DFT results

At the r2SCAN level, Br substituting for As in NiAs-type AlAs (space group P63/mmc) (1 in 24) shows a density of states N(E) averaged over approximately EF ± 0.4 eV of 0.120 states/eV per atom.

According to r2SCAN, an iron dopant on a platinum site (site 2 of 2) in Hf2Pt2Se3Te5 (space group No. 1) (1 out of 4) (remark: doubtful: it includes the strain energy of another functional's geometry) has a substitution energy of 1.18 eV.

According to r2SCAN-L, a zinc dopant on a nickel site in RuCoNi2Si8 (space group No. 69) (1 out of 4) has a density of states N(E) averaged over approximately EF ± 0.4 eV of 0.247 states/eV per atom.

According to HISS, Ca6NiAs2 (10-10) (space group No. 189) (d_slab = 6.8 Å) has a calculated band gap of 0.00 eV.

According to r2SCAN+rVV10, Au substituting for Ag in Co3Ag (space group P-6m2) (1 in 9) (remark: doubtful: the cells may differ in a second way, such as a distortion that only some of them made, so their differences needn't come from the stated change) has a density of states N(E) averaged over approximately EF ± 0.4 eV of 0.747 states/eV per atom, a total spin magnetic moment of the cell of 50.39 Bohr magnetons and a highest spin magnetic moment among all atomic sites of 2.032 Bohr magnetons.

At the LDA level, the (110) surface of Ti5Mo3 (space group P4/mmm) (11.2 Å film) shows a WF of 4.81 eV.

At the HSE06 level, PdZn5 (010) (space group No. 65) (d_slab = 17.3 Å) shows a density of states N(E) averaged over approximately EF ± 0.2 eV of 0.237 states/eV per atom.

At the TASK level, a phosphorus dopant on an oxygen site (site 2 of 2) in NaZnSO4F (space group No. 15) (1 out of 16) shows a total spin magnetic moment of the cell of 1 Bohr magnetons and a highest spin magnetic moment among all atomic sites of 0.422 Bohr magnetons.

At the r2SCAN level, NaHgSe (010) (space group No. 12) (d_slab = 13.4 Å) shows an electron affinity (EA) of 3.21 eV.

At the LDA level, AuAg2InSn (space group No. 42) (remark: doubtful: it includes the strain energy of another functional's geometry) shows an alloy formation enthalpy from the I4mm parent compounds AuAg2In2 and AuAg2Sn2 of 20.17 meV/atom.

According to PET-OMat-S (machine-learned potential), Ag substituting for Ni (next to 10 Cu and 2 Ni) in Ni5Cu7 (space group C2/m) (1 in 15) has a substitution energy of 0.47 eV.

According to HSE06, the (110) surface of TaIrSi (space group Pnma) (8.1 Å film) (remark: doubtful: it includes the strain energy of another functional's geometry) has a surface formation energy of 3.10 J m-2.

At the HSE06 level, Cd substituting for Ge in orthorhombic Cu2GeSe3 (space group Imm2) (1 in 5) shows a density of states N(E) averaged over approximately EF ± 0.4 eV of 0.233 states/eV per atom.

At the vdW-DF-C09 level, a silver dopant on a platinum site in Ti2RhPtCu2Al2 (space group No. 115) (1 out of 4) shows a density of states N(E) averaged over approximately EF ± 0.4 eV of 0.535 states/eV per atom.

According to HSE06, a neutral oxygen-site vacancy in MgYSc2O (space group No. 123) (vs. pure elements, 30 atoms/cell) (remark: doubtful: it includes the strain energy of another functional's geometry) has an E_f of 6.59 eV.

At the PBEsol+U level, neutral interstitial arsenic in BaVAsO6 (space group No. 149) (27-site supercell) shows a total spin magnetic moment of the cell of 3 Bohr magnetons and a highest spin magnetic moment among all atomic sites of 0.969 Bohr magnetons.